According to r²SCAN on HSE06 geometries, Pt_Ga in gallium nitride (charge -1, spin 1, about C3v symmetry, nucleus: Ga with 4 N at 1.90 to 1.96 Å, 3.03 Å from the atom with the most spin, mean of 3 alike) (remark: the isotropic part lacks core polarization; in a test radical the isotropic part was over 25% off the all-electron value) has an isotropic hyperfine parameter a(⁶⁹Ga) of 22.6 MHz and a b(⁶⁹Ga) (axial hf term, A∥ = a + 2b) of 1.99 MHz.